Within r2SCAN, Pd3Zn3Si in No. 166 is found to have an average Bader volume of Pd of 17.5 Å3, an average Bader volume of Zn of 12.8 Å3 and an average Bader volume of Si of 15.2 Å3.

In5Bi in No. 12 was studied in r2SCAN, where its average Bader volume of In equals 27.1 Å3 and its average Bader volume of Bi equals 32.9 Å3.

CaZrTi2O7 in No. 2 was studied in r2SCAN, where its average Bader volume of Ca equals 11.3 Å3, its average Bader volume of Zr equals 10.1 Å3, its average Bader volume of Ti equals 7.0 Å3 and its average Bader volume of O equals 13.1 Å3.

SrCa7Mn7TiO24 in No. 160 was studied in r2SCAN+U, where its average Bader volume of Sr equals 14.5 Å3, its average Bader volume of Ca equals 11.5 Å3, its average Bader volume of Mn equals 6.3 Å3, its average Bader volume of Ti equals 6.3 Å3 and its average Bader volume of O equals 11.6 Å3.

Ti2ZnN MAX phase was studied in r2SCAN, where its average Bader volume of Ti equals 10.1 Å3, its average Bader volume of Zn equals 20.5 Å3 and its average Bader volume of N equals 11.3 Å3.

La3Pt2Ga4 in No. 12 was studied in r2SCAN, where its average Bader volume of La equals 21.7 Å3, its average Bader volume of Pt equals 27.8 Å3 and its average Bader volume of Ga equals 20.8 Å3.

Pt3Si in No. 127 was studied in r2SCAN, where its average Bader volume of Pt equals 16.8 Å3 and its average Bader volume of Si equals 8.6 Å3.

LaPdBN in No. 129 was studied in r2SCAN, where its average Bader volume of La equals 19.8 Å3, its average Bader volume of Pd equals 16.7 Å3, its average Bader volume of B equals 6.2 Å3 and its average Bader volume of N equals 15.3 Å3.

NaZn(SO4)F in No. 15 was studied in r2SCAN, where its average Bader volume of Na equals 8.5 Å3, its average Bader volume of Zn equals 8.6 Å3, its average Bader volume of S equals 3.5 Å3, its average Bader volume of O equals 14.8 Å3 and its average Bader volume of F equals 12.7 Å3.

NbPd15Zn4 in P4/mmm was studied in r2SCAN, where its average Bader volume of Nb equals 12.4 Å3, its average Bader volume of Pd equals 15.7 Å3 and its average Bader volume of Zn equals 11.3 Å3.

Within r2SCAN, La3RuAl3Ge2 in P-62m is found to have an average Bader volume of La of 22.4 Å3, an average Bader volume of Ru of 30.3 Å3, an average Bader volume of Al of 15.4 Å3 and an average Bader volume of Ge of 29.6 Å3.

Within r2SCAN, GaTaO4 in No. 65 is found to have an average Bader volume of Ga of 7.1 Å3, an average Bader volume of Ta of 8.9 Å3 and an average Bader volume of O of 12.3 Å3.

PaCuSi in No. 194 was studied in r2SCAN, where its average Bader volume of Pa equals 21.4 Å3, its average Bader volume of Cu equals 15.3 Å3 and its average Bader volume of Si equals 18.1 Å3.

MgCoGa3 in Pnma was studied in r2SCAN, where its average Bader volume of Mg equals 7.1 Å3, its average Bader volume of Co equals 15.7 Å3 and its average Bader volume of Ga equals 18.9 Å3.

Within r2SCAN+U, TlNpO2(CO3) in No. 194 is found to have an average Bader volume of Tl of 28.0 Å3, an average Bader volume of Np of 15.7 Å3, an average Bader volume of C of 3.3 Å3 and an average Bader volume of O of 15.0 Å3.

BaPd2SbP in I4/mmm was studied in r2SCAN, where its average Bader volume of Ba equals 24.8 Å3, its average Bader volume of Pd equals 20.5 Å3, its average Bader volume of Sb equals 26.2 Å3 and its average Bader volume of P equals 19.1 Å3.